crystal  space group  system  method  remark  result
amorphous In-Zn oxide (In:Zn = 1:1)  -  O atom (neighbours Zn at 2.05 Å (which has 4 O), In at 2.12 Å (6 O), In at 2.15 Å (5 O), In at 2.31 Å (7 O)), defect-free, quenched sample 7, 1 eV broadening, energy scale calibrated to ZnO's measured peak  LAK with a full core hole on r2SCAN geometries  such values missed their lab check; a learned potential made the glass  onset of the O K-edge absorption (where the cross-section reaches 0.25 Mb) 531.48 eV; centroid of the O K-edge absorption (over 528 to 548 eV) 538.40 eV; peak energy of the O K-edge absorption (1st of 3 peaks) 533.2 eV; peak energy of the O K-edge absorption (2nd of 3 peaks) 536.4 eV; peak energy of the O K-edge absorption (3rd of 3 peaks) 546.5 eV
reaction IrCp(CO)2* → IrCp(CO)* + CO* on Ir(111) precovered with 7.4 O per nm²  -  supercell area of 1.61 nm²  optB88-vdW//rev-vdW-DF2  the same calculation in rev-vdW-DF2 missed its lab check on clean surfaces' barriers  activation barrier from the adsorbed reactant 0.04 eV; energy of the transition state relative to the gas-phase reactant -2.25 eV
HZO (HfZrO4)  Pc  W(Hf)-Al(Zr) complex, polar orthorhombic phase, Hf and Zr in alternate (001) planes, charge 0, spin 1/2, about C1 symmetry, nucleus: O with 1 W at 2.06 Å, 2 Zr at 2.12 to 2.24 Å, 1 Hf at 2.35 Å and 1 O at 2.37 Å, 2.06 Å from the atom with the most spin  r2SCAN on HSE06 geometries  -  quadrupole coupling eQVzz/h of ¹⁷O -3.05 MHz; net spin on the atom (in its Voronoi cell) 0.041 electrons
OH-terminated monoclinic ZrO2(001) (7.5 bridging OH nm⁻²)  -  gain peak (mostly the antisymmetric C-H stretch of CH3 bonded to Si) in the infrared difference spectrum (after less before, reacting groups only, field normal to the surface, 20 cm-1 line width) of the step O-H* + SiMe3(NMe2) → O-SiMe3* + HNMe2, 1.1 nm² surface cell  r2SCAN+rVV10  such values missed their lab check in r2SCAN+rVV10; the product may have lower forms  harmonic wavenumber 3086 cm-1
hydrogen-passivated Si(100)-2×1 surface with one hydrogen atom on each dimer atom  -  etch step Br2(g) → Br (held as an anion, near the surface but with no covalent bond to it) + Br (on a further Si and a further Si), with the surface's Si-Si parted (the first reaction of Br2 near the Si-Si back bond of (*Si)2(*SiH)SiBr), cell area 1.18 nm²  rev-vdW-DF2//r2SCAN+rVV10  not checked against measurements  adsorption energy before reaction (negative if bound) -0.42 eV; reaction energy (from the separated reactants to the product) -0.12 eV
initially bare α-quartz SiO2(0001), closed by siloxane bridges, after replacing 1.4 O per nm² by S  -  1.44 nm² supercell  r2SCAN+rVV10  -  mean Bader charge before the modification (surface Si bonded to 1 S of the added atoms) 3.35 e; mean Bader charge after the modification (surface Si bonded to 1 S of the added atoms) 3.23 e; mean length of the intact back bonds to O before the modification (surface Si bonded to 1 S of the added atoms) 1.612 Å; mean length of the intact back bonds to O after the modification (surface Si bonded to 1 S of the added atoms) 1.617 Å
amorphous indium gallium zinc oxide with an atomic ratio of In:Ga:Zn = 1:3:6  -  Zn atom (bonded to 3 O and 1 H; to 4 O without the defect; 1.77 Å from the defect) at an O vacancy holding one H (charge +1; as H on metal; the missing O was bonded to 1 Ga and 3 Zn; nearest metals Ga at 1.7 Å, Zn at 2.0 Å, Zn at 2.1 Å, Zn at 2.6 Å and Zn at 3.4 Å)  DFT-r2SCAN  such values missed their lab check; a learned potential made the glass; the sign means little, as η is near 1  quadrupole coupling C_Q of ⁶⁷Zn -26.7 MHz; field-gradient asymmetry η 0.97
BAs (F-43m) with Ge on 1.56% of the B sites (5.7×10²⁰ cm⁻³)  -  periodic array of neutral dopants, at the undoped r2SCAN lattice, no spin-orbit coupling  TASK on r2SCAN geometries  not checked against measurements  shift of the valence band edge on doping (aligned at the host's cores) -0.019 eV; spectral weight kept by the valence band edge 99 %; share of the valence band edge on Ge 0.9 %; shift of the conduction band edge on doping (aligned at the host's cores) -0.072 eV; spectral weight kept by the conduction band edge 98 %; share of the conduction band edge on Ge 3.2 %
low-density amorphous InGaZnO4 (4.75 g/cm³)  -  O atom (neighbours Ga at 2.01 Å (which has 4 O), Zn at 2.05 Å (4 O), Zn at 2.06 Å (4 O), In at 2.23 Å (6 O); 2.28 Å from the defect) at an O vacancy (charge +2; the missing O was bonded to 2 Ga and 2 Zn; nearest metals Ga at 1.7 Å, Zn at 2.1 Å, Ga at 2.5 Å, Zn at 2.7 Å and Ga at 3.1 Å)  LAK on r2SCAN geometries  such values missed their lab check; a learned potential made the glass; includes a lasting rearrangement of the glass; the sign means little, as η is near 1  quadrupole coupling C_Q of ¹⁷O 3.79 MHz; field-gradient asymmetry η 0.92
Ti diffusion along the Σ9 (221)[1-10] STGB in fcc Al  -  -  DFT-PBEsol  the same calculation in r2SCAN missed its lab check  energy of the substitutional Ti above the most stable state of Ti there 0.00 eV; energy of the pair of substitutional Ti and a vacancy on Al sites above the most stable state of Ti there 0.25 eV; energy of the Ti interstitial or interstitialcy above the most stable state of Ti there 0.57 eV
amorphous indium gallium zinc oxide with an atomic ratio of In:Ga:Zn = 2:1:2  -  In atom (with a share of the trapped electrons; neighbours O at 2.08, 2.15, 2.32, 2.33 and 2.47 Å; nearest metal In at 3.04 Å; 1.84 Å from the defect) at an O vacancy with one H 2.3 Å away (charge -1; as H on metal; the missing O was bonded to 2 In and 1 Zn; the metals nearest to the vacant site are In at 1.6 Å, In at 1.8 Å, Zn at 2.3 Å, Zn at 2.8 Å and Zn at 3.3 Å)  LAK ΔSCF on r2SCAN geometries  not checked against measurements; a learned potential made the glass; metals trap two of the electrons, and in HSE06 such forms are almost never as stable as charge +1; without the cell's charged background, about 0.2 eV higher per unit of positive charge  core-level In 3d binding-energy shift (relative to its element's mean in the defect-free film) -0.40 eV
h-boron nitride  P6_3/mmc  Be(B)-Be(B) complex, at the measured lattice, charge 0, spin 1, about C1 symmetry, nucleus: Be with 3 N at 1.55 to 1.59 Å, part of the defect, 1.59 Å from the atom with the most spin  r2SCAN on HSE06 geometries  -  isotropic ⁹Be hyperfine coupling a 2.91 MHz; axial ⁹Be hyperfine coupling b (A∥ = a + 2b) -0.83 MHz; quadrupole coupling eQVzz/h of ⁹Be 2.28 MHz; net spin on the atom (in its Voronoi cell) 0.012 electrons